DFT results

Zn₃BeTe₄ (#121), temperature: 300, mass of: Be, mass: 65.4
functional: Boltzmann equation in r2SCAN+rVV10, with Be's mass set to 65.4
average lattice thermal conductivity at 300 K (BTE, r2SCAN) with the atomic mass of one element changed: 15.76 W/m·K
largest principal value of the r2SCAN BTE lattice thermal conductivity tensor at 300 K with the mass of one element artificially altered: 16.05 W/m·K
r2SCAN BTE phonon thermal conductivity κph in the direction of poorest heat conduction at 300 K, with one element assigned a different mass: 15.19 W/m·K
ratio of maximum to minimum directional lattice thermal conductivity at 300 K from the Boltzmann transport equation with r2SCAN and an altered atomic mass for one element: 1.06
orientationally averaged lattice thermal conductivity κl at 300 K with monoisotopic elements and mass substitution on one species (Peierls–Boltzmann equation, r2SCAN): 16.34 W/m·K
mean fractional linewidth ⟨Γ/ω⟩ at T = 300 K from the phonon BTE (r2SCAN, one element assigned a different mass): 0.72 %

Ag₂HgGeSe₄ (#82)
functional: r2SCANh
mean atomic volume: 27 Å^3/atom

ZnPt₃O₆ (#65), temperature: 300, mass of: Zn, mass: 1.0
functional: Boltzmann equation in r2SCAN, with Zn's mass set to 1
average lattice thermal conductivity at 300 K (BTE, r2SCAN) with the atomic mass of one element changed: 65.70 W/m·K
largest principal value of the r2SCAN BTE lattice thermal conductivity tensor at 300 K with the mass of one element artificially altered: 88.19 W/m·K
r2SCAN BTE phonon thermal conductivity κph in the direction of poorest heat conduction at 300 K, with one element assigned a different mass: 47.03 W/m·K
ratio of maximum to minimum directional lattice thermal conductivity at 300 K from the Boltzmann transport equation with r2SCAN and an altered atomic mass for one element: 1.88
orientationally averaged lattice thermal conductivity κl at 300 K with monoisotopic elements and mass substitution on one species (Peierls–Boltzmann equation, r2SCAN): 66.71 W/m·K
mean fractional linewidth ⟨Γ/ω⟩ at T = 300 K from the phonon BTE (r2SCAN, one element assigned a different mass): 0.60 %

Ba₂PCl (#166)
functional: PBEsol, with HSE06's band energies
acoustic phonon contribution to electron resistivity (to the nearest 5%): 0.00 %
momentum relaxation time τm of electrons: 10 fs
electron mobility μe along the most favorable axis, from full electron–phonon matrix elements: 34 cm²/Vs
n-type Seebeck coefficient magnitude predicted by that model for 10¹⁸ carriers/cm³: 480 uV/K
HSE06 electron DOS effective mass: 1.15 m0
basal-plane electron mobility (tetragonal, trigonal or hexagonal crystal): 34 cm²/Vs